Simulation summary

substitutional As at the Si site near the interface between SiO<sub>2</sub> and the polar faces of 4H-SiC, 2.5 Å into the amorphous SiO2 from interface 2, the C face, (000-1), of 4H-SiC against SiO2, at a site bonded to 1 C + 3 O | hybrid DFT (HSE06) (remark: one site in one model; its depth differs with its charge; this method missed its lab check) | transition level above valence band of 4H-SiC (+1/0): 1.78 eV | transition level below conduction band of 4H-SiC (+1/0): 1.35 eV | transition level above valence band of amorphous SiO2 (+1/0): 4.04 eV | transition level below conduction band of amorphous SiO2 (+1/0): 3.44 eV